Q: What does r2SCAN on r2SCAN+rVV10 geometries give for a Zr atom (bonded to 4 Cl, and to 2 Si and 3 Ni of the surface) of intact adsorbed ZrCl4 on bare NiSi(010), in the setting Pnma, whose b is the shortest axis (coverage 0.89 per nm²) (remark: the thin slab distorts; the surface is metastable, as it has a lower form; a bond of the surface opens)?
A: The net Bader charge of the zirconium atom in the ground state is 2.05 e, the final-state Bader charge of Zr, including the core-hole charge is 1.66 e and the adsorbate Bader electron gain in the core-hole state (overstates charge transfer) is 1.24.

Q: What does RPBE//rev-vdW-DF2 give for the reaction star-C4* → CCC* + C* on Al/Rh-terminated RhAl(110) (star-C4: three bare carbon atoms around a fourth) (remark: not checked against measurements)?
A: The surface reaction energy ΔE, each adsorbate in its own cell is -0.33 eV.

Q: What does RPBE//rev-vdW-DF2 give for the reaction TiCpCl3* + SiI3* → TiCpCl2* + SiClI3* on Si-terminated TiSi(210) (axes b < c < a) (remark: this method puts whole depositions too far uphill; an adsorbate has partly split)?
A: The surface reaction energy ΔE, each adsorbate in its own cell is -0.03 eV.

Q: What does DD-RSH-CAM give for palladium replacing silicon in 4H-SiC (at the 2b Wyckoff position with 4 C nearest neighbours, average distance 1.89 Å)?
A: The d_min(Pd–C), q = +2 is 2.00 Å, the Δr(Pd) from the lattice site, q = +2 is 0.03 Å, the d_min(Pd–C), q = +1 is 2.02 Å, the Δr(Pd) from the lattice site, q = +1 is 0.04 Å, the d_min(Pd–C), q = 0 is 2.03 Å and the Δr(Pd) from the lattice site, q = 0 is 0.02 Å.